Calculated properties

Within DFT-PBEsol, V2CoMg (F-43m) is found to have a D_calc of 5.768 g/cm3, a nearest-neighbor distance averaged over all atoms of 2.587 Å, an a-axis lattice constant of 5.974 Å and a mean bond length between the V site and its 8 nearest neighbours of 2.587 Å.
Co₂TiZr₂Si₃ (Cmc2₁) was studied in DFT-PBEsol, where its formation enthalpy equals -0.9 eV/atom.
Cu₄Ir (Immm) was studied in SevenNet-l3i5 (machine-learned potential), where its isotropic shear modulus μ (Hill approximation) equals 45.84 GPa, its VRH-averaged elastic modulus E equals 127.6 GPa, its Poisson's ratio (Voigt–Reuss–Hill average) equals 0.392, its longitudinal sound velocity vl (polycrystalline) equals 4.673 km s⁻¹, its polycrystalline transverse sound velocity equals 1.971 km s⁻¹ and its elastic-constant Debye temperature TD equals 285.4 K.
Within hybrid DFT (HSE06), SnAg₄Sc₅ (P4/mmm) is found to have a calculated band gap Eg of 0.0 eV.
RuTa₃ (P4/mmm) was studied in hybrid DFT (HSE06), where its calculated band gap Eg equals 0.0 eV.
Pd₃IrY₂ (R3̄m) was studied in WC, where its density of states within about 0.2 eV of the Fermi energy equals 0.768 states/eV per atom.
Within MS-PBEl, Cs2NpCl6 (Fm-3m) is found to have a calculated band gap Eg of 1.5 eV.
Sn₂Ag₂SiGeSe₈ (C2) was studied in DFT (r2SCAN), where its shortest Ge nearest-neighbour distance equals 2.369 Å and its maximum first-shell Ge–neighbour separation r_max equals 2.373 Å.
Within MACE-MPA-0 (machine-learned potential), cubic FeCsO₂ (remark: not the ground state) is found to have a volume per atom of 21 A^3/atom.
Within DFT (r2SCAN), SnZnS₃ (R3̄) is found to have a formation enthalpy of -0.6 eV/atom.
Within WC, Al₃Fe₂Mn (Cmmm) (at 6 GPa) is found to have a net spin moment of 0.5 Bohr magnetons per atom.
InSc₃N₄ (C2/c) (+1.5% biaxial strain in the (001) plane) was studied in DFT-PBEsol, where its average electron effective mass equals 0.40 m_e.
3R-ScAgO₂ was studied in PBEsol+U, where its calculated smallest direct gap equals 2.689 eV.
NbK₂Cl₂Br₄ (C2/m) (at 1.5 GPa) was studied in DFT (r2SCAN), where its maximum first-shell K–neighbour separation r_max equals 3.634 Å and its ΔV/V equals -7.396 %.
C4F6 (R-3m) was studied in SevenNet-l3i5+D3(BJ) (machine-learned potential), where its lowest zone-centre optic mode frequency (negative when imaginary) equals -48.21 cm-1.
carbon disulfide (Pbcn) was studied in SevenNet-0+D3(BJ) (machine-learned potential) (remark: doubtful: it relaxed to a cell whose proportions differ from the given one's by over 8%), where its volume per atom equals 29 A^3/atom.
Within hybrid DFT (HSE06), AlCu₃S₄ (I4̄2m) (remark: doubtful: the average over energy may be far from the value at the Fermi level itself, and can even change the other way) is found to have a density of states within about 0.2 eV of the Fermi energy of 0.550 states/eV per atom.
Pb₅S₂Se₂Te (R3m) was studied in hybrid DFT (HSE06), where its calculated band gap Eg equals 0.9 eV.
Al₃NiRhPt (I4/mmm) was studied in AM05, where its density of states within about 0.4 eV of the Fermi energy equals 0.387 states/eV per atom.
In the lab, Sb2S3 (Pnma) shows a refractive index of 4.46 (stibnite, at 589.3 nm, 293 K). stibnite (antimony trisulfide) was studied in CAM-B3LYP, where its threshold energy for strong absorption (10 per micrometer) equals 4.455 eV, its reflectance R at λ = 589 nm equals 26.73 %, its optical constant n at 589 nm equals 3.141, its imaginary part of the refractive index at 589 nm equals 0.000, its optical constant n at 193 nm equals 3.298 and its imaginary part of the refractive index at 193 nm equals 3.502.
PtCoY₂ (P4/mmm) (on the lattice of Y2CoNi) was studied in rSCAN, where its net spin moment equals 0.2 Bohr magnetons per atom.
Pd₂ZrSb (P6₃/mmc) (on the lattice of ZrNi2Sb) was studied in r2SCAN+rVV10, where its density of states within about 0.2 eV of the Fermi energy equals 0.492 states/eV per atom.
Within DFT-PBEsol, Ni₆RhCr (Fmmm) is found to have a net spin moment of 0.0 Bohr magnetons per atom.
Zr₄MgN₅ (I4/m) was studied in LDA (VWN), where its calculated band gap Eg equals 0.0 eV.